TiO2:Al (rutile, 2 Al_Ti + 1 V_O in 8 f.u.), single-domain (100) film held at -2% biaxial strain, 0 K, fixed cell, most favorable configuration found, space group P1, ideal rutile coordinate system
functional: r2SCAN+rVV10 with PBEsol's Born charges and ε∞
remark: this method missed its lab check; undoped rutile TiO2 comes out much too soft
relative permittivity normal to the film between −1 and +1 MV/cm: 31.8
P_ind normal to the film (E = 1 MV/cm, stiffer sense): 2.62 μC/cm2
out-of-plane energy storage density at 1 MV/cm (stiffer polarity): 1.29 J/cm³